First-principles data

Crystal & Space group & Theory & Formation energy [eV per atom] \\
\hline
MgY$_{2}$O$_{4}$ & P2$_{1}$/m & DFT (r2SCAN) & -3.46 \\
tetragonal Mn$_{3}$Ge & - & DFT (r2SCAN) & -0.16 \\
NO$_{2}$ & R-3 & rev-vdW-DF2 & -0.17 \\
HfMo2O5 & Pc & DFT (r2SCAN) & -2.51 \\
TaCo6Zn & Fm-3m & DFT (r2SCAN) & 0.07 \\
Al$_{3}$CuMn$_{8}$B$_{8}$ & P2/m & DFT (r2SCAN) & -0.35 \\
K4LiSn2N3 & C2 & DFT (r2SCAN) & -0.20 \\
SnCo$_{8}$Fe$_{7}$ & Pm-3m & DFT (r2SCAN) & -0.16 \\
Ni$_{2}$CoMnSi$_{2}$ & P-3m1 & DFT (r2SCAN) & -0.47 \\
Na3Fe5O12 & I41/acd & r²SCAN+U & -1.34 \\
Mg3V2O5 & Immm & r²SCAN+U & -2.68 \\
MnRe$_{4}$V$_{3}$ & Im-3m & DFT (r2SCAN) & -0.30 \\